DFT (r2SCAN) run on N_O near the a-HfO2/a-In2O3 interface, 0.6 Å deep in a-In2O3, measured from interface 1 (remark: one site in one model; shallow levels aren't counted; includes a wider rearrangement of the stack; a more oxidized form may be more stable) finished: stable charge q between the valence and conduction band edges of a-In2O3 = 5 e